YBi(BO3)2 in R-3
functional: DFT (r2SCAN)
gap slope with pressure: 26.3 meV/GPa
calculated gap slope with log volume: -3.51 eV
calculated least direct gap slope with log volume: -3.58 eV
hydrostatic bulk modulus: 134 GPa

Sr2YCu2NiO7 in Ima2
functional: r2SCAN+U
gap slope with pressure: -4.2 meV/GPa
calculated gap slope with log volume: 0.54 eV
log moment slope with log volume: 0.20
hydrostatic bulk modulus: 128 GPa

Cu2ZnSiSe3S in Cm
functional: DFT (r2SCAN)
gap slope with pressure: 59.2 meV/GPa
calculated gap slope with log volume: -4.47 eV
calculated least direct gap slope with log volume: -4.47 eV
hydrostatic bulk modulus: 75.6 GPa

Na10Be4Si4O17 in P-43m
functional: DFT (r2SCAN)
gap slope with pressure: 90.6 meV/GPa
calculated gap slope with log volume: -6.87 eV
hydrostatic bulk modulus: 75.9 GPa

SrBiO<sub>2</sub>(NO<sub>3</sub>) in Cm
functional: DFT (r2SCAN)
gap slope with pressure: -80.2 meV/GPa
calculated gap slope with log volume: 3.76 eV
calculated least direct gap slope with log volume: 3.39 eV
hydrostatic bulk modulus: 46.8 GPa

AgGa5Te8 in C2
functional: r2SCAN+rVV10
gap slope with pressure: 12.1 meV/GPa
calculated gap slope with log volume: -0.43 eV
calculated least direct gap slope with log volume: -0.43 eV
hydrostatic bulk modulus: 35.3 GPa

KSrVO<sub>4</sub> in P2<sub>1</sub>2<sub>1</sub>2<sub>1</sub>
functional: DFT (r2SCAN)
gap slope with pressure: 10.5 meV/GPa
calculated gap slope with log volume: -0.67 eV
calculated least direct gap slope with log volume: -0.63 eV
hydrostatic bulk modulus: 63.6 GPa

AgBi2CuO2Se2 in P-4m2
functional: DFT (r2SCAN)
gap slope with pressure: 25.8 meV/GPa
calculated gap slope with log volume: -2.11 eV
calculated least direct gap slope with log volume: -4.62 eV
hydrostatic bulk modulus: 81.9 GPa

C<sub>18</sub>H<sub>16</sub>Cl<sub>2</sub>N<sub>2</sub>O<sub>10</sub> in P-1
functional: r2SCAN+rVV10
gap slope with pressure: -55.9 meV/GPa
calculated gap slope with log volume: 0.71 eV
calculated least direct gap slope with log volume: 0.65 eV
hydrostatic bulk modulus: 12.6 GPa

C<sub>7</sub>H<sub>4</sub>N<sub>2</sub>F<sub>2</sub> in P-1
functional: r2SCAN+rVV10
gap slope with pressure: -102 meV/GPa
calculated gap slope with log volume: 1.29 eV
calculated least direct gap slope with log volume: 1.33 eV
hydrostatic bulk modulus: 12.6 GPa

La<sub>5</sub>AgS<sub>8</sub> in I-4
functional: DFT (r2SCAN)
gap slope with pressure: -24.0 meV/GPa
calculated gap slope with log volume: 1.67 eV
calculated least direct gap slope with log volume: 1.70 eV
hydrostatic bulk modulus: 69.7 GPa

BiCuSCl<sub>2</sub> in Cmcm
functional: DFT (r2SCAN)
gap slope with pressure: 25.1 meV/GPa
calculated gap slope with log volume: -1.04 eV
calculated least direct gap slope with log volume: -1.04 eV
hydrostatic bulk modulus: 41.3 GPa

Y<sub>3</sub>ONS<sub>2</sub> in C2/m
functional: DFT (r2SCAN)
gap slope with pressure: -29.4 meV/GPa
calculated gap slope with log volume: 2.59 eV
calculated least direct gap slope with log volume: 2.98 eV
hydrostatic bulk modulus: 87.9 GPa

Zn4B6O12S in I-43m
functional: DFT (r2SCAN)
gap slope with pressure: 37.5 meV/GPa
calculated gap slope with log volume: -7.19 eV
calculated least direct gap slope with log volume: -7.19 eV
hydrostatic bulk modulus: 192 GPa

CuO in P4<sub>2</sub>/mmc
functional: DFT (r2SCAN)
gap slope with pressure: -3.4 meV/GPa
calculated gap slope with log volume: 0.54 eV
calculated least direct gap slope with log volume: 0.00 eV
log moment slope with log volume: 0.08
hydrostatic bulk modulus: 159 GPa

K3La(PO4)2 in P21/m
functional: DFT (r2SCAN)
gap slope with pressure: 54.5 meV/GPa
calculated gap slope with log volume: -2.98 eV
calculated least direct gap slope with log volume: -3.08 eV
hydrostatic bulk modulus: 54.7 GPa

ZnMnSiO<sub>4</sub> in Cmcm
functional: r2SCAN+U
gap slope with pressure: -13.9 meV/GPa
calculated gap slope with log volume: 2.08 eV
calculated least direct gap slope with log volume: 2.33 eV
log moment slope with log volume: 0.07
hydrostatic bulk modulus: 150 GPa

AgMoSbO<sub>6</sub> in P-31c
functional: DFT (r2SCAN)
gap slope with pressure: -58.0 meV/GPa
calculated gap slope with log volume: 3.44 eV
calculated least direct gap slope with log volume: 2.75 eV
hydrostatic bulk modulus: 59.3 GPa

TlMgInCl<sub>6</sub> in P-31c
functional: r2SCAN+rVV10
gap slope with pressure: -223 meV/GPa
calculated gap slope with log volume: 4.50 eV
calculated least direct gap slope with log volume: 4.47 eV
hydrostatic bulk modulus: 20.2 GPa

C<sub>10</sub>H<sub>28</sub>ClN<sub>5</sub>O<sub>11</sub>S in C2
functional: r2SCAN+rVV10
gap slope with pressure: -3.3 meV/GPa
calculated gap slope with log volume: 0.07 eV
calculated least direct gap slope with log volume: 0.10 eV
hydrostatic bulk modulus: 19.9 GPa

Mg<sub>2</sub>ScTaO<sub>6</sub> in R3
functional: DFT (r2SCAN)
gap slope with pressure: 11.9 meV/GPa
calculated gap slope with log volume: -2.06 eV
calculated least direct gap slope with log volume: -1.73 eV
hydrostatic bulk modulus: 173 GPa

FeIn<sub>2</sub>SbO<sub>7</sub> in Imma
functional: r2SCAN+U
gap slope with pressure: 8.4 meV/GPa
calculated gap slope with log volume: -1.57 eV
calculated least direct gap slope with log volume: -2.60 eV
log moment slope with log volume: 0.12
hydrostatic bulk modulus: 188 GPa

AlAsSe<sub>3</sub> in C2/m
functional: r2SCAN+rVV10
gap slope with pressure: 60.3 meV/GPa
calculated gap slope with log volume: -1.05 eV
calculated least direct gap slope with log volume: -1.05 eV
hydrostatic bulk modulus: 17.3 GPa

C<sub>9</sub>H<sub>4</sub>Cl<sub>6</sub>O<sub>4</sub> in P2<sub>1</sub>
functional: r2SCAN+rVV10
gap slope with pressure: -56.2 meV/GPa
calculated gap slope with log volume: 0.65 eV
calculated least direct gap slope with log volume: 0.74 eV
hydrostatic bulk modulus: 11.5 GPa